Calculated properties

RPBE + transition-state theory with r2SCAN vibrations gives the V_Os defect in OsSi (#221) (remark: the same calculation in r2SCAN missed its lab check on diffusion in compounds; an unusually small prefactor, for which the harmonic approximation is untested) a log₁₀ of the defect's own diffusivity (cm²/s, not multiplied by defect concentration) at 300 °C of -38.6.